{"compound": "SrHgCl3", "space_group": "R3c", "method": "PET-MAD-S 1.6 (machine-learned potential)", "lowest optical phonon at the zone centre (negative if imaginary) [cm⁻¹]": -115.8}
{"compound": "Pb2CGe", "space_group": "R3m", "method": "WC", "volume [Å³/atom]": 25.6}